First-principles data

Within DD-PBE0 on HSE06 geometries, the (Ti_{Si} + Oᵢ) complex in 4H-carborundum (P6₃mc, no. 186) (4H polytype, charge +1, spin 1/2, on the quasi-cubic site of Si, about Cs symmetry, nucleus: C with 4 Si at 1.88 to 1.89 Å, 2.9 Å from the atom with the most spin, mean of 2 alike) is found to have an A_iso(¹³C) of 14.2 MHz, a ¹³C anisotropic hyperfine parameter b (A∥ = a + 2b) of 4.86 MHz and a site spin magnetisation (Voronoi-cell integration) of 0.044 electrons.
Within DD-PBE0 on HSE06 geometries, a Rh_{C} center in diamond (carbon) (charge 0, spin 1/2, about C3v symmetry, nucleus: C with 4 C at 1.49 to 1.56 Å and 1 Rh at 2.49 Å, 1.49 Å from the atom with the most spin, mean of 3 alike) is found to have an A_iso(¹³C) of -15.3 MHz, a ¹³C anisotropic hyperfine parameter b (A∥ = a + 2b) of 0.64 MHz and a site spin magnetisation (Voronoi-cell integration) of 0.002 electrons.